Compound  Symmetry  Case  Theory  Remark  Formation energy [eV per atom]
SrZnF4 (strontium zinc fluoride)  P4/mmm  -  r2SCAN+SOC  doubtful: it includes the strain energy of another functional's geometry  -3.25
intermetallic HfZrCo4  F-43m  (1+1) SL  TPSS  -  -0.34
ScInGaN3 (scandium indium gallium nitride)  Imm2  -  PET-MAD-S 1.6+D3(BJ) (machine-learned potential)  -  -0.81
Sr2HfTaO6  P4/mmm  1 + 1 superlattice  MACE-MPA-0 (machine-learned potential)  -  -3.26
HfZrTiSnO8  C222  2 + 2 superlattice  SevenNet-l3i5+D3(BJ) (machine-learned potential)  -  -2.88
MgCdGe2As4  I-4  (1+1) SL  SCAN  -  -0.23
HfVCN  P4/mmm  -  PBEsol  doubtful  -1.01
TiWSe4 (titanium tungsten selenide)  P-6m2  -  rev-vdW-DF2  -  -0.77
intermetallic Fe2CoPt3Rh2  Pmm2  -  SevenNet-0 (machine-learned potential)  -  -0.12
In3GaTe2Se2  P3m1  -  LDA  doubtful: it includes the strain energy of another functional's geometry  -0.34
Co2SSe  P-6m2  -  MACE-MPA-0 (machine-learned potential)  -  -0.19
2H-CuScO2  P63/mmc  -  optB88-vdW  doubtful: it includes the strain energy of another functional's geometry  -2.65